Calculated properties

When rock salt AlN with Sr on 4.17% of the cation sites and Si on 4.17% of the cation sites (stress-free, one quasi-random Al44Sr2Si2N48 cell) is calculated with r2SCAN+rVV10, the effective coordination number (ECN) of Al is 5.8, the average bond length lav of Al is 2.028 Å, the effective coordination number (ECN) of Si is 6.0, the average bond length lav of Si is 1.954 Å, the effective coordination number (ECN) of Sr is 6.0 and the average bond length lav of Sr is 2.289 Å.
We ran r2SCAN+rVV10 on layered hexagonal (held flat) AlN with Zn on 16.7% of the cation sites and Ge on 16.7% of the cation sites (stress-free, one quasi-random Al32Zn8Ge8N48 cell) and found that its effective coordination number (ECN) of Al is 4.3, its average bond length lav of Al is 1.938 Å, its effective coordination number (ECN) of Zn is 4.4, its average bond length lav of Zn is 2.051 Å, its effective coordination number (ECN) of Ge is 4.2 and its average bond length lav of Ge is 1.912 Å.
When AlN:Be,Ge (8.33 and 8.33 cat%, respectively), layered hexagonal structure with the layers fixed flat (stress-free, Al40Be4Ge4N48 SQS supercell, one configuration) is calculated with r2SCAN+rVV10, the effective coordination number (ECN) of Al is 4.5, the average bond length lav of Al is 1.933 Å, the effective coordination number (ECN) of Be is 3.4, the average bond length lav of Be is 1.819 Å, the effective coordination number (ECN) of Ge is 4.4 and the average bond length lav of Ge is 1.900 Å.
When AlN:Mg,Ti (16.7 and 16.7 cat%, respectively), layered hexagonal structure with the layers fixed flat (in-plane lattice fixed to that of wurtzite (0001) at 0% biaxial strain, one Al32Mg8Ti8N48 special quasirandom structure) is calculated with r2SCAN+rVV10, the effective coordination number (ECN) of Al is 3.7, the average bond length lav of Al is 1.845 Å, the effective coordination number (ECN) of Mg is 4.1, the average bond length lav of Mg is 1.982 Å, the effective coordination number (ECN) of Ti is 4.0 and the average bond length lav of Ti is 1.903 Å.
When layered hexagonal (held flat) AlN with Mg on 12.5% of the cation sites and Zr on 12.5% of the cation sites, with the dopants confined to every second basal plane (Al36Mg6Zr6N48 periodic cell, no epitaxial constraint, relaxed lattice) is calculated with r2SCAN+rVV10, the effective coordination number (ECN) of Al is 4.5, the average bond length lav of Al is 1.971 Å, the effective coordination number (ECN) of Mg is 4.7, the average bond length lav of Mg is 2.050 Å, the effective coordination number (ECN) of Zr is 4.9 and the average bond length lav of Zr is 2.077 Å.